DFT results

## MnCuAs (copper manganese arsenide) (space group Pmm2, orthorhombic)
PBE results
net spin moment: 1.16 Bohr magnetons per atom

## MgZn5STe5 (space group P3m1, trigonal)
LDA results
E_form: -0.41 eV atom⁻¹

## HfWVC3 (space group P3m1, trigonal)
r2SCAN results
E_form: -0.50 eV atom⁻¹

## Ga2SeS (space group P-3m1, trigonal)
HSE06@PBE results
calculated band gap: 1.99 eV

## ZrSiO4 (zirconium(IV) silicate) (space group Cmmm, orthorhombic)
HSE06 results
calculated minimum direct energy gap: 2.823 eV

## K2PdCl4 (space group P4/mmm), -0.75% biaxial strain in the (001) plane
PBEsol results
lowest zone-centre optic mode frequency (negative when imaginary): 79.63 cm-1

## TiBi2AlO6 (space group R-3, rhombohedral), -1.2% isotropic strain within the (0001) plane
r2SCAN results
calculated band gap: 0.00 eV

## Pb2CdI6 (space group P3m1, trigonal)
PBE+D3(BJ) results
reciprocal of the direction-averaged inverse hole effective mass: 0.827 m_e